Compound	Symmetry	System	Functional	Result	expt.
Ti4VCN4	R3m	+1.5% biaxial strain in the (0001) plane	PBE	lattice constant a 3.045 Å; lattice constant c 36.31 Å; density 5.304 g/cm³; mean distance to the nearest neighbour 2.125 Å; shortest distance from N to its first shell of neighbours 2.102 Å; longest distance from N to its first shell of neighbours 2.162 Å	-
Ga4Se3S	R3m	+1.6% biaxial strain in the (0001) plane	PET-OMat-S+D3(BJ) (machine-learned potential)	energy relative to the unstrained cell 4.306 meV/atom; mean in-plane stress, positive in tension 1.759 GPa	-
HfS6Zr2	P-3m1, trigonal	(0001) in-plane biaxial strain of -4.5%, no out-of-plane cell relaxation	PBEsol	calculated band gap 0.0 eV	-
AlAuCuPd	F-43m, cubic	at a pressure of 5 GPa	LDA	volume 14 Å³/atom	-
InBAs2	P-4m2	-	PBEsol	formation energy 0.2 eV/atom	-
TiTa2Nb5C4	P3m1	-	PBEsol	formation energy -0.6 eV/atom	-
3R-S2W	R3m, rhombohedral	biaxially strained by -1.5% in the (0001) plane	PBE+D3(BJ)	lattice constant a 3.110 Å; lattice constant c 18.24 Å; density 8.085 g/cm³; mean distance to the nearest neighbour 2.398 Å; shortest distance from W to its first shell of neighbours 2.398 Å; longest distance from W to its first shell of neighbours 2.399 Å	unstrained S2W (3R, R3m): a = 3.16, c = 18.45 Å, density 7.73 g/cm³
cubic perovskite MoO3Sr	-	-	PBEsol	density of states within about 0.2 eV of the Fermi level 0.350 states/eV per atom	-
BrK	Pm-3m, cubic	in the TlBr lattice	r²SCAN	calculated smallest direct gap 4.992 eV	unstrained BrK (Fm-3m): band gap 7.4 eV
InN	F-43m, cubic	biaxially strained by -1.5% in the (001) plane	PBE	lowest optical phonon at the zone centre (negative if imaginary) 434.5 cm⁻¹	-
GeIn2Te4	-	sheet, on the lattice of GeBi2Te4	PBEsol	work function 5.3 eV	-
CMn2ReSn	P4/mmm, tetragonal	(001) in-plane biaxial strain of +1%, no out-of-plane cell relaxation	PBEsol	net magnetic moment 0.5 μB/atom	-
N5Ta4W	P-6m2, hexagonal	[0001] axis strained uniaxially by +1%	PET-OMat-S (machine-learned potential)	volume 11 Å³/atom	-
P2PbSi	R3m, rhombohedral	-	rVV10	density 4.618 g/cm³; mean distance to the nearest neighbour 2.373 Å; lattice constant a 3.805 Å; lattice constant c 25.58 Å; mean distance from the P site to its first shell of neighbours 2.345 Å	-
FeGe2O7Y	C2/m, monoclinic	-	PBE+U	formation energy -2.5 eV/atom	-
KLuF4	R-3m	-	PBEsol	density 5.398 g/cm³; lattice constant c 20.69 Å; mean distance from the K site to its 6 nearest neighbours 2.617 Å	KLuF4 (phase not stated): density 5.2 g/cm³